Simulation summary

According to a mean-field microkinetic model on r²SCAN+rVV10//rev-vdW-DF2 (worse than guessing on published processes), AB-type thermal ALD of Ru on Ru(0001) (A = RuCp2, B = N₂O) (doses: 10 Pa for 2 s then 100 Pa for 10 s, with 5 s purges) (remark: this model missed its lab check; the model has no sink for the precursor's carbon, so any that stays limits growth; self-limited growth) has a net Ru GPC at 400 °C of 2.0 atoms/nm².